- ordered Hf0.5Zr0.5Se0.5S2.5 (Pm): optB86b-vdW density 5.00 g/cm³, energy above competing phases 5 meV/atom
- La5Pb3(11-22) surface (P63/mcm): LDA surface energy 0.87 J/m²
- ZrAuZn4 (P6/mmm): r²SCAN density 9.52 g/cm³, energy above competing phases 13 meV/atom, cohesive energy 2.80 eV/atom, states at Fermi level 0.39 per eV per atom
- silicon monoselenide (Pnma), non-spin-polarized: r2SCAN+rVV10 volume 21.6 Å³ per atom
- BaTi2As2O (P4/mmm): r²SCAN magnetic moment 0.00 μB per atom
- Hg2CdTeSe2 (Cmc21): r2SCAN+rVV10 shear modulus 13 GPa, Young's modulus 35 GPa
- Sc2PdAg(111) surface (P4/mmm): r²SCAN work function 3.31 eV
- Sr5Sn3 (I4/mcm): r²SCAN shear modulus 21 GPa, Young's modulus 50 GPa